{"formula": "atomic H adsorbed on Al/Sc-terminated Al3Sc(111) precovered with 3.0 (Cp) per nm²", "case": "2.03 nm² cell", "xc": "optB88-vdW//rev-vdW-DF2", "remark": "the same calculation in rev-vdW-DF2 missed its lab check on clean surfaces; the surface itself rearranges; may include a further rebuilding of the surface; the clean surface's cell may differ in width", "change in E_ads with respect to the pristine surface (positive = less strongly bound) [eV]": 0.11}
{"formula": "(CH₃)₂NNH₂(ads) → CH₃N(CH₂)NH₂(ads) + H(ads) on Ru(0001) with 2.9 nm⁻² of preadsorbed trimethylenemethane", "case": "1.02 nm² cell, tmm: trimethylenemethane", "xc": "r2SCAN+rVV10//rev-vdW-DF2", "remark": "the same calculation in rev-vdW-DF2 missed its lab check on clean surfaces' barriers; the barrier may be too high, as the path starts above the reactants' lowest state", "forward activation barrier from the adsorbed reactant [eV]": 1.02, "saddle-point energy with respect to the gaseous reactant [eV]": 0.15, "ΔE_TS relative to the clean surface (gas-phase reference for both) [eV]": 1.67}
{"formula": "single Cu adatom on the Fe(100) surface", "xc": "r2SCAN+rVV10", "remark": "this method missed its lab check on barriers", "activation energy for adatom hopping along the easiest direction [eV]": 0.649, "adatom–substrate atom exchange barrier [eV]": 0.833}
{"formula": "germanium (Ge)", "case": "substitutional Pd (Pd_Ge), total magnetic moment 1 μB for q = -1 and 0 μB for q = -2", "xc": "HSE06", "remark": "the spin is unsure; the carrier changes its orbital on the way; such barriers missed their lab check, and real ones can be far lower", "classical e⁻ capture barrier (CCD curve crossing, q_initial = -1) [eV]": 0.00, "electron capture barrier from Marcus theory (initial charge state -1) [eV]": 0.00, "hole capture barrier from Marcus theory (initial charge state -2) [eV]": 0.66}
{"formula": "gaseous PCl2(SH)", "case": "name: dichloro(sulfanyl)phosphine", "xc": "binary-encounter-Bethe (BEB) theory on G0W0 levels//ωB97X-D3(BJ)", "remark": "not checked against measurements", "total ionization cross section at an incident electron energy of 70 eV [Å²]": 14.4, "total ionization cross section at an incident electron energy of 100 eV [Å²]": 13.6, "total ionization cross section at an incident electron energy of 200 eV [Å²]": 10.3, "total ionization cross section at an incident electron energy of 500 eV [Å²]": 5.76, "total ionization cross section at an incident electron energy of 1000 eV [Å²]": 3.43}
{"formula": "Cl-exchanged β-Si₃N₄(101̄0) (initially 4.5 NH₂ and 4.5 NH per nm², 0.8 NH₂ per nm² replaced by Cl)", "case": "reaction NH2(surface) + HCl(g) → Cl(surface) + NH3(g), cell area 1.32 nm²", "xc": "r2SCAN+rVV10", "remark": "not checked against measurements", "mean differential reaction energy over the range from zero to this coverage [eV]": -0.37}
{"formula": "HF adsorbed on Rh(111) precovered with 11.9 F per nm²", "case": "1.01 nm² cell", "xc": "optB88-vdW//rev-vdW-DF2", "remark": "the same calculation in rev-vdW-DF2 missed its lab check on clean surfaces; an adsorbed state may be short-lived; it binds differently on the clean surface", "change in E_ads with respect to the pristine surface (positive = less strongly bound) [eV]": -0.45}
{"formula": "O vacancy near the interface of orthorhombic HfO₂(100) on amorphous SiO₂", "case": "3.0 Å inside o-HfO₂ from interface #2, site with 4 Hf neighbours", "xc": "r²SCAN", "remark": "one site in one model; the defect moves or rebonds away from this site; a nearby site is lower; a lower state of another sort isn't counted; the same calculation in HSE06 missed its lab check", "trap level E_t(+2/0) referenced to E_V of orthorhombic HfO₂ [eV]": 3.21}
{"formula": "aluminium (Al)", "sg": "Fm3̄m, No. 225", "case": "solute element In at the (111)-oriented free surface, fcc-site adsorption of atomic In on the terrace, line density 1 per 8.5 Å of step, non-reconstructed (332) vicinal face with close-packed B steps (triangular risers), 13.1 Å terrace width", "xc": "PBEsol", "perpendicular distance d_⊥ above the bulk-terminated terrace [Å]": 2.40, "minimum In-Al distance [Å]": 2.91}
{"formula": "rhombohedral BaTiO3", "sg": "R3m", "case": "Ir on Ti's site", "xc": "r2SCAN with HSE06 band edges", "remark": "spin-orbit coupling matters here, and is left out; less sure for a partly filled d or f shell; a charge may not be stable; the host's gap is unsure", "trap level E_t − E_v (0/-) [eV]": 1.94, "trap depth E_c − E_t (0/-) [eV]": 2.02}
{"formula": "Ru2Al3", "sg": "I4/mmm", "case": "P trapped at a vacancy of Al, the lowest of the inequivalent Al sites, P next to 5 Ru and 5 Al", "xc": "r²SCAN", "minimum P-Ru distance [Å]": 2.38, "minimum P-Al distance [Å]": 2.71, "P offset from the closest perfect-lattice Al position (a vacancy) [Å]": 0.05}
{"formula": "diffusion of subsurface H toward the Al-terminated Al₃Ti(110) surface", "case": "H loading 10.0 atoms/nm² (7 per cell), one atom—the most weakly bound—moving from its preferred site 2.15–5 Å deep to its preferred site ≤ 2.15 Å deep, rest of the layer on the surface, without tunneling", "xc": "RPBE + harmonic transition-state theory on rescaled rev-vdW-DF2 geometries and vibrations", "remark": "not checked against measurements", "decadic logarithm of the 200 °C rate coefficient in s⁻¹": 3.2, "decadic logarithm of the 300 °C rate coefficient in s⁻¹": 4.9, "decadic logarithm of the 400 °C rate coefficient in s⁻¹": 6.1}